formula & symmetry & case & method & remark & result \\
\hline
PdTlSe & C2/m & - & GGA-PBEsol & doubtful: it relaxed to a cell whose proportions differ from the given one's by over 8% & ΔEf -0.31 eV/atom \\
CsGeO6Cl & P312 & -0.8% [11-20] uniaxial strain & HSE & - & volume 14.5 Å³/atom \\